DFT results

MoCl5 adsorbed on a full inhibitor layer of bis(dimethylamino)dimethylsilane (bound by SiMe2(NMe2)2 + H* → SiC4H12N* + C2H7N; 2.1 per nm²) on amorphous SiO2 with 4.1 OH per nm² (1.45 nm² cell) was studied in r2SCAN+rVV10 (remark: one patch of a glass that a learned potential made; the slab has a lower form), where its nearest-neighbor distance from the molecule's Mo to inhibitor N equals 2.49 Å, its z(Mo, precursor) − z(top heavy atom, undisturbed layer) equals 2.3 Å and its Bader charge of the adsorbate equals -0.22 e.